| Compound | Space group | Theory | ε(0) | observed |
|---|---|---|---|---|
| double perovskite strontium aluminum tantalate | - | r2SCAN | 23 | static permittivity = 12 |
| La2ScAlO6 | R-3, no. 148 | r2SCAN | 32 | - |
| LuPaO4 | P4/mmm | r2SCAN | 23 | - |